an isolated pair of neutral Te and Ta atoms, lowest electronic state found, classical scattering by the repulsive part of the potential, Te striking Ta at rest, by laboratory energy / scalar-relativistic r2SCAN (remark: not checked against measurements) / nuclear stopping cross section at 171 eV: 474 eV Å² / nuclear stopping cross section at 512 eV: 913 eV Å² / nuclear stopping cross section at 1705 eV: 1730 eV Å² / nuclear stopping cross section at 5116 eV: 2920 eV Å²